crystal  space group  system  method  remark  result
L12 Fe₃Ni(111) slab  Pm3̄m  8.0 Å thick film  optB86b-vdW  -  vacuum work function 5.2 eV
trigonal Cu1 Pt2 Si2 Sr1  P3̄m1  Ge_Si, 1 in every 8 substituted  r²SCAN+SOC  -  DOS within ~0.4 eV of EF 0.328 states/eV per atom
trigonal Co2 Mo3 Ni1 Si3(112̄0) slab  P3m1  5.7 Å thick film  PBEsol  -  vacuum work function 4.6 eV
alpha-Ga₂O₃(0001) slab  -  6.7 Å thick film  LDA  -  ionisation energy 7.5 eV
hexagonal Au1 Sc1 Sn1(101̄0) slab  P6₃mc  3.9 Å thick film  HSE06  -  DOS within ~0.2 eV of EF 0.539 states/eV per atom
CaYZn4  Immm  -  r2SCAN  -  a-axis lattice constant 4.426 Å; length of lattice vector b 7.276 Å; cell parameter along the c axis 7.659 Å; volumetric mass density 5.259 g/cc; average nearest-neighbor distance 2.732 Å; shortest interatomic distance d_min 2.556 Å
monoclinic Co1 Ni4 Si10  C2/m  Sb_Si (site 1 of 5), 1 in every 30 substituted  r²SCAN+SOC  doubtful: it includes the strain energy of another functional's geometry  substitution energy 2.2 eV
Ta₂GaC MAX phase  P6₃/mmc  Y_Ta, 1 in every 16 substituted  PBEsol  -  substitution energy 0.4 eV
Fe5CoPt4  Pmmm  (110) surface, 4.3 Å film  HSE06  -  vacuum work function 4.7 eV
CaPtSi  P213  -  r²SCAN+SOC  doubtful: it includes the strain energy of another functional's geometry  ΔHf -1.1 eV/atom
Fe4 Ni5 Pd4  -  thin (100)-oriented layer, roughly 9 angstroms thick, using the ordered phase's crystallographic axes, outermost iron atoms replaced by platinum  PBEsol  -  DOS within ~0.2 eV of EF 0.969 states/eV per atom; spin polarization near EF -47.77 %; highest spin magnetic moment among all atomic sites 3.126 μB
Mo1 Ni1 Ru1  -  thin (010)-oriented layer, roughly 8 angstroms thick, using the ordered phase's crystallographic axes, outermost nickel atoms replaced by iridium  PBEsol  -  average nearest-neighbor distance 2.556 Å; vertical distance between the top and bottom atoms 6.379 Å; shortest interatomic distance between a substituted site and the remainder of the film 2.552 Å